First-principles data

Q: What does r2SCAN+rVV10 give for TlPaBr6 in R-3?
A: The electrons per atom (filled shells, Br 4p) is 5.2 and the band centre from the valence band top (filled shells, Br 4p) is -1.56 eV.

Q: What does r²SCAN give for Au2Ga2Se3S in C2?
A: The electrons per atom (filled shells, Au 5d) is 9.6, the band centre from the valence band top (filled shells, Au 5d) is -2.85 eV, the electrons per atom (filled shells, Ga 4s) is 1.1, the band centre from the valence band top (filled shells, Ga 4s) is -7.05 eV, the electrons per atom (filled shells, Ga 4p) is 1.7 and the electrons per atom (filled shells, Se 4p) is 4.5.

Q: What does r²SCAN give for BaPt5 in P6/mmm?
A: The electrons per atom (filled shells, Ba 5p) is 6.0, the band centre from the Fermi level (filled shells, Ba 5p) is -12.53 eV, the electrons per atom (filled shells, Pt 5d) is 9.0 and the band centre from the Fermi level (filled shells, Pt 5d) is -2.98 eV.

Q: What does r²SCAN give for Mg4Ir7Sb6 in Im-3m?
A: The electrons per atom (filled shells, Ir 5d) is 8.3, the band centre from the Fermi level (filled shells, Ir 5d) is -3.16 eV, the electrons per atom (filled shells, Sb 5s) is 1.6, the band centre from the Fermi level (filled shells, Sb 5s) is -10.96 eV, the electrons per atom (filled shells, Sb 5p) is 3.6 and the band centre from the Fermi level (filled shells, Sb 5p) is -4.88 eV.

Task: estimate the r2SCAN+rVV10 result for C6H8N4O6S2 in C2/c.
Answer: electrons per atom (filled shells, N 2p) 3.4, band centre from the valence band top (filled shells, N 2p) -6.69 eV, electrons per atom (filled shells, S 3p) 1.8 and band centre from the valence band top (filled shells, S 3p) -6.73 eV

Task: estimate the r2SCAN+rVV10 result for K3Nb2Se11 in P2_1/c.
Answer: electrons per atom (filled shells, K 3p) 6.0, band centre from the valence band top (filled shells, K 3p) -13.66 eV, electrons per atom (filled shells, Nb 4d) 4.0, electrons per atom (filled shells, Se 4p) 4.4 and band centre from the valence band top (filled shells, Se 4p) -2.65 eV

Task: estimate the r2SCAN+rVV10 result for BaAu2GeTe2Se2 in C2.
Answer: electrons per atom (filled shells, Ba 5p) 6.0, band centre from the valence band top (filled shells, Ba 5p) -13.73 eV, electrons per atom (filled shells, Au 5d) 9.7, band centre from the valence band top (filled shells, Au 5d) -3.68 eV, electrons per atom (filled shells, Ge 4s) 1.4 and band centre from the valence band top (filled shells, Ge 4s) -9.85 eV

Q: What does r²SCAN give for Ca3RhGa2 in Pnma?
A: The electrons per atom (filled shells, Rh 4d) is 8.7, the band centre from the Fermi level (filled shells, Rh 4d) is -2.39 eV, the electrons per atom (filled shells, Ga 4s) is 1.6, the band centre from the Fermi level (filled shells, Ga 4s) is -6.19 eV, the electrons per atom (filled shells, Ga 4p) is 2.8 and the band centre from the Fermi level (filled shells, Ga 4p) is -1.73 eV.

Task: estimate the r²SCAN result for Y2MgCo2 in Immm.
Answer: electrons per atom (filled shells, Y 4d) 2.3, band centre from the Fermi level (filled shells, Y 4d) -1.75 eV, electrons per atom (filled shells, Co 3d) 7.9 and band centre from the Fermi level (filled shells, Co 3d) -1.77 eV

Task: estimate the r2SCAN+U result for Mn(SO4)F in C2/c.
Answer: electrons per atom (filled shells, Mn 3d) 4.8, band centre from the valence band top (filled shells, Mn 3d) -3.93 eV, electrons per atom (filled shells, S 3p) 1.2, band centre from the valence band top (filled shells, S 3p) -6.97 eV, electrons per atom (filled shells, O 2p) 4.9 and band centre from the valence band top (filled shells, O 2p) -3.74 eV

Q: What does r2SCAN+rVV10 give for Cs4InAsCl12 in P4/mmm?
A: The electrons per atom (filled shells, Cs 5p) is 6.0, the band centre from the valence band top (filled shells, Cs 5p) is -6.02 eV, the electrons per atom (filled shells, In 5s) is 0.8, the band centre from the valence band top (filled shells, In 5s) is -5.46 eV, the electrons per atom (filled shells, In 5p) is 1.4 and the electrons per atom (filled shells, As 4s) is 0.8.

Task: estimate the r²SCAN result for LaRh3Si2 in P6/mmm.
Answer: electrons per atom (filled shells, Si 3p) 2.6 and band centre from the Fermi level (filled shells, Si 3p) -4.13 eV

Task: estimate the r²SCAN result for BaPdZnIn2 in P4/nmm.
Answer: electrons per atom (filled shells, Ba 5p) 6.0, band centre from the Fermi level (filled shells, Ba 5p) -13.59 eV, electrons per atom (filled shells, Pd 4d) 9.4, band centre from the Fermi level (filled shells, Pd 4d) -2.96 eV, electrons per atom (filled shells, Zn 3d) 10 and band centre from the Fermi level (filled shells, Zn 3d) -7.30 eV

Task: estimate the r²SCAN result for Zr2TaZn in Pmmm.
Answer: electrons per atom (filled shells, Zr 4d) 3.3, band centre from the Fermi level (filled shells, Zr 4d) -1.57 eV, electrons per atom (filled shells, Ta 5d) 4.0, band centre from the Fermi level (filled shells, Ta 5d) -1.44 eV, electrons per atom (filled shells, Zn 3d) 9.9 and band centre from the Fermi level (filled shells, Zn 3d) -7.14 eV

Task: estimate the r²SCAN result for Sr2CuAg in Amm2.
Answer: electrons per atom (filled shells, Cu 3d) 9.9, band centre from the Fermi level (filled shells, Cu 3d) -2.72 eV, electrons per atom (filled shells, Ag 4d) 9.9 and band centre from the Fermi level (filled shells, Ag 4d) -5.19 eV

Q: What does r²SCAN give for V5GaSi2 in I4/mcm?
A: The electrons per atom (filled shells, Si 3p) is 3.0 and the band centre from the Fermi level (filled shells, Si 3p) is -4.02 eV.

Q: What does r²SCAN give for Zr2ZnGe2 in C2/m?
A: The electrons per atom (filled shells, Zr 4d) is 3.3, the band centre from the Fermi level (filled shells, Zr 4d) is -2.34 eV, the electrons per atom (filled shells, Zn 3d) is 9.9, the band centre from the Fermi level (filled shells, Zn 3d) is -8.17 eV, the electrons per atom (filled shells, Ge 4s) is 1.4 and the band centre from the Fermi level (filled shells, Ge 4s) is -9.60 eV.

Task: estimate the r²SCAN result for ScCu6Al6 in Immm.
Answer: electrons per atom (filled shells, Sc 3d) 2.1, band centre from the Fermi level (filled shells, Sc 3d) -1.90 eV, electrons per atom (filled shells, Cu 3d) 9.7, band centre from the Fermi level (filled shells, Cu 3d) -3.86 eV, electrons per atom (filled shells, Al 3p) 2.5 and band centre from the Fermi level (filled shells, Al 3p) -3.92 eV

Q: What does r²SCAN give for RbNa8Ga3P6 in Pnma?
A: The electrons per atom (filled shells, Rb 4p) is 6.0, the band centre from the valence band top (filled shells, Rb 4p) is -11.47 eV, the electrons per atom (filled shells, Ga 4s) is 1.1, the band centre from the valence band top (filled shells, Ga 4s) is -7.32 eV, the electrons per atom (filled shells, Ga 4p) is 2.1 and the electrons per atom (filled shells, P 3p) is 4.3.

Task: estimate the r²SCAN result for B33 TiNi in Cmcm.
Answer: electrons per atom (filled shells, Ti 3d) 2.9, band centre from the Fermi level (filled shells, Ti 3d) -2.11 eV, electrons per atom (filled shells, Ni 3d) 8.8 and band centre from the Fermi level (filled shells, Ni 3d) -2.62 eV

Q: What does r²SCAN give for CoPt6Zn5 in Immm?
A: The electrons per atom (filled shells, Co 3d) is 7.6, the band centre from the Fermi level (filled shells, Co 3d) is -2.62 eV, the electrons per atom (filled shells, Pt 5d) is 9.3, the band centre from the Fermi level (filled shells, Pt 5d) is -3.39 eV, the electrons per atom (filled shells, Zn 3d) is 10 and the band centre from the Fermi level (filled shells, Zn 3d) is -7.36 eV.

Q: What does r²SCAN give for ScZrFeNi in F-43m?
A: The electrons per atom (filled shells, Sc 3d) is 1.9, the band centre from the Fermi level (filled shells, Sc 3d) is -1.98 eV, the electrons per atom (filled shells, Zr 4d) is 3.2, the band centre from the Fermi level (filled shells, Zr 4d) is -2.20 eV, the electrons per atom (filled shells, Fe 3d) is 7.0 and the band centre from the Fermi level (filled shells, Fe 3d) is -1.46 eV.

Task: estimate the r²SCAN result for Ba2Pd6AuP in C2/m.
Answer: electrons per atom (filled shells, P 3p) 3.6 and band centre from the Fermi level (filled shells, P 3p) -4.57 eV

Task: estimate the r²SCAN result for Nb2RhCu in P4/mmm.
Answer: electrons per atom (filled shells, Nb 4d) 4.3, band centre from the Fermi level (filled shells, Nb 4d) -2.37 eV, electrons per atom (filled shells, Rh 4d) 8.3, band centre from the Fermi level (filled shells, Rh 4d) -3.07 eV, electrons per atom (filled shells, Cu 3d) 9.6 and band centre from the Fermi level (filled shells, Cu 3d) -3.38 eV

Q: What does r²SCAN give for Ta2P5 in Pnma?
A: The electrons per atom (filled shells, Ta 5d) is 4.1, the band centre from the Fermi level (filled shells, Ta 5d) is -3.86 eV, the electrons per atom (filled shells, P 3p) is 3.5 and the band centre from the Fermi level (filled shells, P 3p) is -4.82 eV.

Q: What does r²SCAN give for SrCo2GaN in Cmcm?
A: The electrons per atom (filled shells, N 2p) is 4.3 and the band centre from the Fermi level (filled shells, N 2p) is -4.28 eV.

Task: estimate the r²SCAN result for Mn4GaGeC2 in P-6m2.
Answer: electrons per atom (filled shells, Mn 3d) 5.7, band centre from the Fermi level (filled shells, Mn 3d) -2.84 eV, electrons per atom (filled shells, Ga 4s) 1.2, band centre from the Fermi level (filled shells, Ga 4s) -6.69 eV, electrons per atom (filled shells, Ga 4p) 2.3 and band centre from the Fermi level (filled shells, Ga 4p) -3.70 eV

Task: estimate the r²SCAN result for PdBr3F in C2/m.
Answer: electrons per atom (filled shells, Pd 4d) 8.5, band centre from the Fermi level (filled shells, Pd 4d) -3.15 eV, electrons per atom (filled shells, Br 4p) 5.0, band centre from the Fermi level (filled shells, Br 4p) -2.90 eV, electrons per atom (filled shells, F 2p) 5.6 and band centre from the Fermi level (filled shells, F 2p) -3.32 eV

Q: What does r²SCAN give for ZrTi3As2 in I4mm?
A: The electrons per atom (filled shells, As 4p) is 3.8 and the band centre from the Fermi level (filled shells, As 4p) is -4.26 eV.

Task: estimate the r²SCAN result for TiNiPd in C2/m.
Answer: electrons per atom (filled shells, Ti 3d) 2.8, band centre from the Fermi level (filled shells, Ti 3d) -2.30 eV, electrons per atom (filled shells, Ni 3d) 8.8, band centre from the Fermi level (filled shells, Ni 3d) -1.95 eV, electrons per atom (filled shells, Pd 4d) 9.3 and band centre from the Fermi level (filled shells, Pd 4d) -3.45 eV

Task: estimate the r2SCAN+rVV10 result for arachno-tetraborane in P2_1/c.
Answer: electrons per atom (filled shells, B 2p) 2.5, band centre from the valence band top (filled shells, B 2p) -2.45 eV, electrons per atom (filled shells, H 1s) 0.9 and band centre from the valence band top (filled shells, H 1s) -2.93 eV

Task: estimate the r²SCAN result for Y3Pd7Ga4 in C2/m.
Answer: electrons per atom (filled shells, Y 4d) 1.9, band centre from the Fermi level (filled shells, Y 4d) -2.73 eV, electrons per atom (filled shells, Pd 4d) 9.3, band centre from the Fermi level (filled shells, Pd 4d) -3.43 eV, electrons per atom (filled shells, Ga 4s) 1.2 and band centre from the Fermi level (filled shells, Ga 4s) -6.95 eV